First-principles data

Calculations on Ag2HgSiS4 in I-42m with r2SCAN yield a F_vib(50 K) of 35 meV/atom, a F_vib(100 K) of 28 meV/atom, a F_vib(200 K) of 5 meV/atom, a F_vib(298 K) of -29 meV/atom, a F_vib(600 K) of -174 meV/atom and a F_vib(1000 K) of -424 meV/atom.
Calculations on KSi2BO6 in P212121 with r2SCAN yield a highest electromechanical coupling k² in the thickness-shear mode of 0.5 %, a maximum clamped-film piezoelectric constant e31,f of 0.12 C/m² and a maximum piezoelectric energy-harvesting figure of merit (FOM) of 0.31 GPa.